DFT results

rev-vdW-DF2//r²SCAN+rVV10 predicts that the reaction O-[C4H12NSi]* + Zr(NMe2)4 → O-Zr(NMe2)3* + [C4H12NSi]NMe2 (Zr(NMe2)4 = tetrakis(dimethylamido)zirconium) at a full inhibitor layer of bis(dimethylamino)dimethylsilane (bound by SiMe2(NMe2)2 + H* → SiC4H12N* + C2H7N; 2.1 per nm²), less one molecule per cell, on amorphous SiO2 film surface with an areal OH density of 4.1/nm² (slab cell with a surface area of 1.45 nm²) (remark: not checked against measurements; one patch of a glass that a learned potential made; the reference layer relaxed to a lower form; the slab has a lower form) has a transition-state energy (relative to the separated reactants) of 0.75 eV, an activation barrier (from the adsorbed state) of 1.44 eV, a reaction energy (from the separated reactants to the adsorbed products) of -0.71 eV and a reaction energy (from the separated reactants to the separated products) of -0.31 eV.

HSE06 hybrid DFT predicts that a near-interface H interstitial at Al2O3 on GaN(0001) (depth 1.3 Å in GaN from interface 1 between Ga-face (0001) GaN and Al2O3, coordinated by 1 N at q = +1, by 1 Ga at q = -1) (remark: one site in one model; shallow levels aren't counted; its depth differs with its charge) has a stable charge with the Fermi level at the VBM of GaN of 1 e and a stable charge with the Fermi level at the CBM of GaN of -1 e.

PBEsol + Landauer transport gives the antiphase boundary on (0 0 1) with displacement vector 1/2[1 0 0] in fluorite PtAl2 (remark: the same calculation in r2SCAN missed its lab check on pure metals' clean boundaries) a specific resistance of 0.464 fΩ m², a mean electron reflection probability of 30.1 % and a Landauer conductance per area of 0.6484 ×10¹⁵ S/m².

transition-state theory on optB88-vdW//r²SCAN+rVV10 predicts that H2 adsorbed on a full inhibitor layer of 1,2,4-triazole (bound by triazole + OH* → C2H2N3* + H2O; 2.7 per nm²) on amorphous Al2O3 with 7.2 OH per nm² (1.11 nm² cell, gas at 10 Pa) (remark: r2SCAN+rVV10 missed its lab check on layers' densities and losses; one patch of a glass that a learned potential made; the slab has a lower form) has a log10 of the equilibrium fractional coverage by the intact molecule, ignoring reactions (250 °C) of -9.2.

r2SCAN meta-GGA gives a Ga atom (bonded to 4 O; 3.91 Å from the defect) at an O vacancy holding one H (charge +1; as H on metal; the missing O was bonded to 2 In, 1 Ga and 1 Zn; nearest metals Ga at 1.8 Å, In at 2.2 Å, In at 2.6 Å, Zn at 3.6 Å and Zn at 3.7 Å) in InGaZnO4 (amorphous, low density, 5.53 g/cm³) (remark: not checked against measurements; a learned potential made the glass; includes a lasting rearrangement of the glass; without the cell's charged background, about 0.2 eV higher per unit of positive charge; with the core hole its sign may differ) an initial-state Ga 1s binding-energy shift (relative to its element's mean in the defect-free film) of -0.29 eV and an initial-state Ga 1s binding-energy shift (relative to the same atom without the defect) of -0.44 eV.

CCSD(T)//ωB97X-D3(BJ) predicts that the gas-phase ion-pair formation e⁻ + GaCl → Ga⁺ + Cl⁻ + e⁻ (remark: not checked against measurements) has a thermochemical threshold energy at 0 K of 7.16 eV.

CCSD(T)//ωB97X-D3(BJ) gives the gas-phase dissociative electron attachment e⁻ + BMe(OtBu) → B(OtBu) + CH3⁻ (remark: not checked against measurements) a thermochemical threshold energy at 0 K of 2.17 eV.

HSE06 (relaxed in HSE06) + transition-state theory with r²SCAN prefactors gives an O vacancy in amorphous In-Ga oxide (In:Ga = 1:1) (180-atom sample no. 7) (remark: a learned potential made the glass; not checked against measurements; corrected for the glass's own relaxation) a log10 of the defect's diffusivity in cm²/s (charge +2, at 100 °C) of -19.6, a log10 of the defect's diffusivity in cm²/s (charge +2, at 200 °C) of -16.1, a log10 of the defect's diffusivity in cm²/s (charge +2, at 300 °C) of -13.8 and a log10 of the defect's diffusivity in cm²/s (charge +2, at 400 °C) of -12.2.